DFT results

At the DFT (PBEsol) level, orthorhombic Nb-V-Ru compound Nb<sub>2</sub>V<sub>3</sub>Ru<sub>3</sub> (space group Cmmm) shows an atomic volume of 14.2 Å^3/atom. At the DFT (PBEsol) level, a neutral scandium antisite on the silver site (ScAg) (next to 11 Ag and 1 Sc) in tetragonal Sc-Ag compound ScAg<sub>8</sub> (space group I4/mmm) (27-atom cell, Ag-rich growth conditions) shows a defect formation enthalpy ΔH<sub>f</sub> of 0.11 eV. At the DFT-LDA level, the (100) surface of AuSnSb2 (space group Cmmm) (5.9 Å film) (remark: doubtful: it includes the strain energy of another functional's geometry) shows a surface energy of 0.50 J/m2. According to hybrid DFT (HSE06), the monoclinic ordered In<sub>0.6</sub>Ga<sub>0.4</sub>P<sub>0.4</sub>As<sub>0.6</sub> (0 1 0) surface (space group Cm) (4.1 Å thick film) has a surface energy of 0.48 J/m2.